Calculated properties

formula; system; theory; remark; result
normal Zn-O bond near the interface of a-Al2O3 on a-InGa3Zn2O8; 0.5 Å into the amorphous InGa3Zn2O8 from interface 2, total charge 0, reaction: Zn-O + H2 → Zn-H + H-O; DFT (r2SCAN); "one path at one site in one model; the H2 is bound to the site; the start is hardly a minimum; not checked against measurements"; energy of the initial state relative to the neutral site alone and H2 in the gas 1.15 eV
V_O near the orthorhombic HfO2(100)/amorphous SiO2 interface; 0.7 Å into the orthorhombic HfO2 from interface 1, total charge 0, reaction: among the atoms of the O vacancy + H2, a step that breaks O-Si and forms Hf-O and Hf-H; DFT (r2SCAN); "one path at one site in one model; the start was held apart, and is no minimum; not checked against measurements"; energy of the initial state relative to the neutral site alone and H2 in the gas -0.22 eV
missing O atom near the interface of amorphous Al2O3 with amorphous InGaZn4O7; 1.4 Å into the amorphous InGaZn4O7 from interface 2, total charge 0, reaction: the O vacancy + H2 → 2 H on its cations; hybrid DFT (HSE06); "one path at one site in one model; the reactants have a lower arrangement; not checked against measurements"; energy of the initial state relative to the neutral site alone and H2 in the gas 0.98 eV
V_O near the a-SiO2/a-InGaZnO4 interface, model 2; 2.3 Å into the amorphous InGaZnO4 from interface 1, total charge 0, reaction: the O vacancy + H2 → 2 H on its cations; r²SCAN+rVV10; "one path at one site in one model; not checked against measurements"; "energy of the initial state relative to the neutral site alone and H2 in the gas 0.23 eV; energy of the transition state relative to the neutral site alone and H2 in the gas 1.09 eV; energy of the final state relative to the neutral site alone and H2 in the gas -0.52 eV"